When Be3Nb2S6 (Pm) is calculated with r2SCAN, the calculated band gap is 0.67 eV.